pristine InAs(110), surface As atom (bonded to 3 In, and to In of the adsorbate; 0.3 Å below the adsorbate-free surface's top heavy atom) beside the adsorbed product of the step InMe3 → InMe2* + Me*, 0.64 nm⁻² coverage by PBEsol ΔSCF on r2SCAN+rVV10 geometries (remark: its lab check passed, but had no case like this; the product may have lower forms) => core-level As 3d5/2 binding-energy shift (relative to the substrate's own line) 0.12 eV
pristine In0.5Ga0.5As(110), surface As atom (bonded to 2 In, and to O of the adsorbate; 0.2 Å above the adsorbate-free surface's top heavy atom) beside adsorbed atomic O, 0.69 nm⁻² coverage by PBEsol ΔSCF on r2SCAN+rVV10 geometries (remark: its lab check passed, but had no case like this; the alloy is an ordered stand-in; a bond of the surface opens) => core-level As 3d5/2 binding-energy shift (relative to the substrate's own line) 0.59 eV